freestanding (001)-oriented monoclinic Hf₀.₅Zr₀.₅O₂ (P21/c) thin film with a thickness of 6 cation layers, Hf and Zr in alternate planes, 2×1 cell, bare, doped with 2 In for Hf and 1 O vacancy per 53 Å² cell, dopants in the second cation layer at the face with the lower vacuum level before doping by PBEsol on r2SCAN+rVV10 geometries (remark: the same calculation in r2SCAN+rVV10 missed its lab check; includes a lasting rearrangement of the host) -> In segregation energy from the middle of the slab, negative values favourable -0.212 eV per In
slab model of the tetragonal ZrO₂ (101) surface (P42/nmc, free-standing, 6 cation layers), Miller indices based on a 3.6 × 3.6 × 5.2 Å unit cell, unpassivated, 2 In_Zr + 1 V_O per 45 Å² cell, In in the surface cation layer by one-shot HSE06 on r2SCAN+rVV10 orbitals and geometries (remark: the same calculation in r2SCAN+rVV10 missed its lab check; the doped film is only metastable with the dopants in the middle; includes a rearrangement of a face with the dopants in the middle) -> In segregation energy from the middle of the slab, negative values favourable -0.594 eV per In